Calculated properties

Within HSE06+D3, monoclinic ordered HfS$_{1.5}$Se$_{0.5}$ [Pm, #6] is found to have a shortest distance from Hf to its first shell of neighbours of 2.526 Å and a longest distance from Hf to its first shell of neighbours of 2.658 Å.

Within HSE06+D3, monoclinic Hf$_{2}$ZrSSe$_{5}$ [Cm, #8] is found to have a shortest distance from Hf to its first shell of neighbours of 2.528 Å and a longest distance from Hf to its first shell of neighbours of 2.667 Å.